Simulation summary

Ca₂MnPaO₆ (space group P2₁/c) | r2SCAN+U | antiferromagnetic-to-paramagnetic transition temperature: 5.5 K | T_MFA: 8.7 K | Curie–Weiss temperature: -5.8 K | spin-wave bandwidth: 1.5 meV | spin-wave velocity along the fastest direction: 0.78 km/s